| Compound | Case | Functional | Remark | Result |
|---|---|---|---|---|
| amorphous Ga2O3 | Ga atom (bonded to 5 O; 3.62 Å from the defect) at interstitial H (charge +1; as a hydroxyl; nearest metals Ga at 2.5 Å, Ga at 2.5 Å, Ga at 2.6 Å, Ga at 2.8 Å and Ga at 2.8 Å) | r2SCAN | such values missed their lab check; a learned potential made the glass | nuclear quadrupole coupling constant C_Q of ⁷¹Ga 27.6 MHz; EFG tensor asymmetry 0.86 |
| In-Ga-O in the amorphous phase (In:Ga at. ratio 1:2) | Ga atom (bonded to 6 O at 1.96 to 2.33 Å), defect-free quenched configuration #4 | HSE06 on r2SCAN geometries | such values missed their lab check; a learned potential made the glass | nuclear quadrupole coupling constant C_Q of ⁷¹Ga 12.2 MHz |
| amorphous InGaZnO4 cooled from the melt at 3 K/ps | Ga atom (bonded to 5 O; 3.99 Å from the defect) at an O vacancy with one H 2.3 Å away (charge -1; as H on metal; the missing O was bonded to 2 In and 1 Ga; the metals nearest to the vacant site are Ga at 1.4 Å, In at 1.8 Å, In at 2.2 Å, Ga at 3.3 Å and Zn at 3.5 Å) | LAK on r2SCAN geometries | such values missed their lab check; a learned potential made the glass; metals trap two of the electrons, and in HSE06 such forms are almost never as stable as charge +1 | nuclear quadrupole coupling constant C_Q of ⁷¹Ga -10.8 MHz |
| Ga-Zn-O in the amorphous phase (Ga:Zn at. ratio 5:1) | Ga atom (neighbours O at 1.85, 1.90 and 1.92 Å; H at 1.53 Å; nearest metal Zn at 2.90 Å; 1.53 Å from the defect) at an O vacancy holding two H (charge +2; as one H on metal and a hydroxyl; the missing O was bonded to 3 Ga; nearest metals Ga at 1.6 Å, Ga at 2.6 Å, Ga at 3.0 Å, Ga at 3.3 Å and Ga at 3.3 Å) | r2SCAN | such values missed their lab check; a learned potential made the glass | nuclear quadrupole coupling constant C_Q of ⁷¹Ga -33.6 MHz; EFG tensor asymmetry 0.55 |
| Ga-Zn-O in the amorphous phase (Ga:Zn at. ratio 1:1) | Ga atom (neighbours O at 1.84, 1.85 and 1.93 Å; H at 1.71 Å; nearest metal Ga at 2.86 Å; 1.71 Å from the defect) at an O vacancy holding two H (charge +2; as one H on metal and a hydroxyl; the missing O was bonded to 2 Ga and 1 Zn; nearest metals Ga at 1.9 Å, Ga at 1.9 Å, Ga at 3.5 Å, Zn at 3.8 Å and Ga at 3.8 Å) | HSE06 on r2SCAN geometries | such values missed their lab check; a learned potential made the glass; includes a lasting rearrangement of the glass | nuclear quadrupole coupling constant C_Q of ⁷¹Ga -22.8 MHz; EFG tensor asymmetry 0.57 |
| In-Ga-O in the amorphous phase (In:Ga at. ratio 1:1) | Ga atom (bonded to 6 O; 3.08 Å from the defect) at interstitial H (charge -1; as a hydroxyl; nearest metals Ga at 2.5 Å, In at 2.5 Å, In at 2.7 Å, In at 2.7 Å and In at 2.8 Å) | HSE06 on r2SCAN geometries | such values missed their lab check; a learned potential made the glass; it may ionize in a larger cell; metals trap two of the electrons, and in HSE06 such forms are almost never as stable as charge +1; includes a lasting rearrangement of the glass | nuclear quadrupole coupling constant C_Q of ⁷¹Ga -13.0 MHz |
| amorphous In-Ga-Zn oxide (In:Ga:Zn = 1:4:1) | Ga atom (bonded to 4 O at 1.83 to 1.96 Å), defect-free, quenched sample 8 | HSE06 on r2SCAN geometries | such values missed their lab check; a learned potential made the glass | nuclear quadrupole coupling constant C_Q of ⁷¹Ga 25.3 MHz |
| amorphous Ga-Zn oxide (Ga:Zn = 1:2) | Ga atom (bonded to 5 O; 2.94 Å from the defect) at interstitial H (charge -1; as a hydroxyl; nearest metals Zn at 2.4 Å, Zn at 2.4 Å, Zn at 2.4 Å, Zn at 2.7 Å and Ga at 2.9 Å) | HSE06 on r2SCAN geometries | such values missed their lab check; a learned potential made the glass; it may ionize in a larger cell; metals trap two of the electrons, and in HSE06 such forms are almost never as stable as charge +1; includes a lasting rearrangement of the glass | nuclear quadrupole coupling constant C_Q of ⁷¹Ga -20.3 MHz |
| In-Ga-Zn oxide (amorphous, 2:3:1 metal atomic ratio) | Ga atom (bonded to 5 O at 1.86 to 1.95 Å), defect-free quenched configuration #8 | r2SCAN | such values missed their lab check; a learned potential made the glass | nuclear quadrupole coupling constant C_Q of ⁷¹Ga 17.0 MHz; EFG tensor asymmetry 0.27 |
| In-Ga-O in the amorphous phase (In:Ga at. ratio 2:1) | Ga atom (bonded to 4 O; 3.44 Å from the defect) at an O vacancy with one H 2.6 Å away (charge -1; as H on metal; the missing O was bonded to 2 In and 1 Ga; the metals nearest to the vacant site are In at 1.4 Å, In at 1.9 Å, Ga at 2.2 Å, In at 3.4 Å and In at 3.4 Å) | r2SCAN | such values missed their lab check; a learned potential made the glass; metals trap two of the electrons, and in HSE06 such forms are almost never as stable as charge +1 | nuclear quadrupole coupling constant C_Q of ⁷¹Ga -13.9 MHz; EFG tensor asymmetry 0.65 |
| In-Ga-O in the amorphous phase (In:Ga at. ratio 3:1) | Ga atom (bonded to 4 O at 1.80 to 1.91 Å), defect-free quenched configuration #8 | HSE06 on r2SCAN geometries | such values missed their lab check; a learned potential made the glass | nuclear quadrupole coupling constant C_Q of ⁷¹Ga -26.1 MHz |
| amorphous In-Ga-Zn oxide (In:Ga:Zn = 2:1:2) | Ga atom (bonded to 5 O; 3.07 Å from the defect) at an O vacancy (charge +2; the missing O was bonded to 2 In and 1 Zn; nearest metals In at 1.7 Å, In at 2.4 Å, Zn at 2.8 Å, Ga at 3.1 Å and Zn at 3.5 Å) | r2SCAN | such values missed their lab check; a learned potential made the glass; the sign means little, as η is near 1 | nuclear quadrupole coupling constant C_Q of ⁷¹Ga 14.7 MHz; EFG tensor asymmetry 0.92 |
| In-Ga-Zn oxide (amorphous, 3:1:1 metal atomic ratio) | Ga atom (bonded to 5 O; 2.66 Å from the defect) at interstitial H (charge -1; as a hydroxyl; nearest metals Ga at 2.6 Å, Ga at 2.7 Å, In at 2.7 Å, In at 2.8 Å and In at 3.2 Å) | r2SCAN | such values missed their lab check; a learned potential made the glass; metals trap two of the electrons, and in HSE06 such forms are almost never as stable as charge +1 | nuclear quadrupole coupling constant C_Q of ⁷¹Ga -17.2 MHz; EFG tensor asymmetry 0.29 |
| In-Ga-Zn oxide (amorphous, 1:1:4 metal atomic ratio) | Ga atom (bonded to 4 O; 2.54 Å from the defect) at interstitial H (charge -1; as a hydroxyl; nearest metals Ga at 2.5 Å, Zn at 2.6 Å, Zn at 2.6 Å, Zn at 2.9 Å and Ga at 2.9 Å) | LAK on r2SCAN geometries | such values missed their lab check; a learned potential made the glass; it may ionize in a larger cell; metals trap two of the electrons, and in HSE06 such forms are almost never as stable as charge +1 | nuclear quadrupole coupling constant C_Q of ⁷¹Ga 15.4 MHz |
| In-Ga-Zn oxide (amorphous, 1:2:1 metal atomic ratio) | Ga atom (bonded to 4 O and 1 H; to 4 O without the defect; 1.86 Å from the defect) at interstitial H (charge -1; as H on metal; nearest metals Zn at 1.6 Å, Ga at 1.9 Å, Ga at 3.0 Å, Ga at 3.1 Å and Ga at 3.2 Å) | r2SCAN | such values missed their lab check; a learned potential made the glass; usually not the lowest form at this charge | nuclear quadrupole coupling constant C_Q of ⁷¹Ga 17.1 MHz; EFG tensor asymmetry 0.35 |
| amorphous In-Ga oxide (In:Ga = 1:5) | Ga atom (bonded to 5 O; 3.46 Å from the defect) at interstitial H (charge -1; as a hydroxyl; nearest metals Ga at 2.3 Å, Ga at 2.7 Å, Ga at 2.7 Å, Ga at 2.7 Å and In at 2.8 Å) | LAK on r2SCAN geometries | such values missed their lab check; a learned potential made the glass; metals trap two of the electrons, and in HSE06 such forms are almost never as stable as charge +1; includes a lasting rearrangement of the glass | nuclear quadrupole coupling constant C_Q of ⁷¹Ga 25.6 MHz |
| Ga-Zn-O in the amorphous phase (Ga:Zn at. ratio 1:5) | Ga atom (bonded to 4 O; 3.96 Å from the defect) at interstitial H (charge +1; as a hydroxyl; nearest metals Zn at 2.5 Å, Zn at 2.5 Å, Zn at 2.6 Å, Zn at 2.8 Å and Zn at 2.9 Å) | LAK on r2SCAN geometries | such values missed their lab check; a learned potential made the glass; includes a lasting rearrangement of the glass | nuclear quadrupole coupling constant C_Q of ⁷¹Ga 18.3 MHz |
| amorphous In-Ga-Zn oxide (In:Ga:Zn = 3:2:1) | Ga atom (bonded to 4 O at 1.84 to 1.87 Å), defect-free, quenched sample 5 | HSE06 on r2SCAN geometries | such values missed their lab check; a learned potential made the glass | nuclear quadrupole coupling constant C_Q of ⁷¹Ga -15.9 MHz |
| Ga-Zn-O in the amorphous phase (Ga:Zn at. ratio 2:1) | Ga atom (bonded to 4 O at 1.82 to 1.91 Å), defect-free quenched configuration #3 | HSE06 on r2SCAN geometries | such values missed their lab check; a learned potential made the glass | nuclear quadrupole coupling constant C_Q of ⁷¹Ga 24.6 MHz |
| In-Ga-Zn oxide (amorphous, 1:3:2 metal atomic ratio) | Ga atom (bonded to 4 O; to 5 O without the defect; 2.43 Å from the defect) at an O vacancy (charge +2; the missing O was bonded to 1 In, 2 Ga and 1 Zn; nearest metals In at 2.0 Å, Ga at 2.3 Å, Zn at 2.4 Å, Ga at 2.4 Å and In at 2.7 Å) | HSE06 on r2SCAN geometries | such values missed their lab check; a learned potential made the glass; includes a lasting rearrangement of the glass | nuclear quadrupole coupling constant C_Q of ⁷¹Ga 20.1 MHz |
| In-Ga-Zn oxide (amorphous, 1:3:6 metal atomic ratio) | Ga atom (bonded to 4 O; 3.72 Å from the defect) at an O vacancy holding one H (charge -1; as H on metal; the missing O was bonded to 1 Ga and 3 Zn; nearest metals Zn at 1.5 Å, Ga at 1.7 Å, Zn at 2.0 Å, Zn at 2.3 Å and Ga at 3.4 Å) | r2SCAN | such values missed their lab check; a learned potential made the glass; metals trap two of the electrons, and in HSE06 such forms are almost never as stable as charge +1 | nuclear quadrupole coupling constant C_Q of ⁷¹Ga 20.2 MHz; EFG tensor asymmetry 0.44 |